## wurtzite indium arsenide
MACE-MPA-0 (machine-learned potential) results
energy of formation: -0.26 eV/atom
experimental value: InAs (F-43m): formation enthalpy = -58.6 kJ/mol (298 K)

## clinopyroxene MgGeO3 (C2/c)
PBEsol results
energy of formation: -2.25 eV/atom
experimental value: MgGeO3 (phase not stated): formation enthalpy = -1208.3 kJ/mol (298 K)

## MgCdCl2Br2 (Cm)
PET-OMat-S+D3(BJ) (machine-learned potential) results
energy of formation: -1.59 eV/atom

## Sb2Te2S (R3m, No. 160)
RPBE+D3 results
energy of formation: -0.17 eV/atom

## TaMo2CN2 (P-6m2)
rSCAN results
remark: doubtful: it includes the strain energy of another functional's geometry
energy of formation: -0.72 eV/atom

## TaTiSi (F-43m, No. 216)
MACE-MPA-0 (machine-learned potential) results
energy of formation: 0.53 eV/atom

## Mg3Zn4O7 (Cm), Cm order with 48% unlike pairs
PBEsol results
energy of formation: -2.00 eV/atom

## HfMoCN (P3m1)
PBE results
remark: doubtful: it includes the strain energy of another functional's geometry
energy of formation: -0.68 eV/atom

## Sn4SSe5Te2 (P3m1, No. 156)
PBE results
remark: doubtful: it includes the strain energy of another functional's geometry
energy of formation: -0.21 eV/atom

## Sn3SiO8 (R-3, No. 148)
PBEsol results
energy of formation: -1.87 eV/atom

## Al3As2Sb (P3m1, No. 156)
PET-OMat-S (machine-learned potential) results
energy of formation: -0.34 eV/atom

## TiNb3C2N2 (P-6m2)
PBE results
energy of formation: -0.94 eV/atom

## Cd5STe4 (R3m)
PBE results
energy of formation: -0.46 eV/atom

## Ge7Si5 (Cm, No. 8)
r²SCAN results
energy of formation: 0.01 eV/atom

## ZrFeP (P-62m)
PW91 results
remark: doubtful: it includes the strain energy of another functional's geometry
energy of formation: -1.04 eV/atom

## L12 Fe3Ga, spins ferromagnetic
PBEsol results
energy of formation: -0.13 eV/atom

## Mo2SiGe3 (Amm2, No. 38)
PBE results
energy of formation: -0.22 eV/atom

## K2TeI6 (potassium hexaiodotellurate) (Fm-3m, No. 225)
vdW-DF results
remark: doubtful: it includes the strain energy of another functional's geometry
energy of formation: -1.13 eV/atom

## LaCoIn3Ga (Cmcm)
PBE results
energy of formation: -0.30 eV/atom

## CuPt-ordered InGaSb2
SCAN results
remark: doubtful: it includes the strain energy of another functional's geometry
energy of formation: -0.13 eV/atom

## Rb4HgP2 (R-3m, No. 166)
PBEsol results
energy of formation: -0.35 eV/atom

## WVN2 (P3m1, No. 156)
MACE-MPA-0 (machine-learned potential) results
energy of formation: -0.53 eV/atom

## Mg2SnS3 (Immm, No. 71)
r²SCAN results
energy of formation: -1.18 eV/atom

## Cd3S2Se (P3m1, No. 156)
PBE+D3(BJ) results
remark: doubtful: it includes the strain energy of another functional's geometry
energy of formation: -0.66 eV/atom